Simulation summary

According to DFT (r2SCAN), Ti4Co7Si4 [No. 15] has a formation energy of the most stable exchange antisite pair of 2.22 eV.

At the DFT (r2SCAN) level, the (112) face of nickel monoboride [No. 137] (without spin polarization) shows a surface energy of 1.63 J/m2.

According to hybrid DFT (HSE06), LiCuZnAl2S5 [No. 20] has a calculated band gap of 3.17 eV.

At the optB86b-vdW level, Al7Ge6Si3Te8 [No. 160] shows a magnetic moment of 0.00 μB/atom.